Simulation summary

Ag2HgI4 in P-42m by WC => E_f -0.41 eV/atom
KNa₃S₄Ti in P4̄3m by LDA => E_f -1.36 eV/atom
CoInNiSc in F4̄3m by r2SCAN => E_f -0.38 eV/atom
MgNbNiRu in F4̄3m by r2SCAN => E_f -0.19 eV/atom
CdHgS₅Zn₃ in Imm2 by r2SCAN => E_f -0.79 eV/atom
AlHf₄ in I4/m by SevenNet-0 (machine-learned potential) => E_f -0.19 eV/atom
IrGaS in Pmn21 by PBEsol => E_f -0.48 eV/atom
Cu₂RuZr in P4/mmm by r2SCAN+SOC => E_f -0.24 eV/atom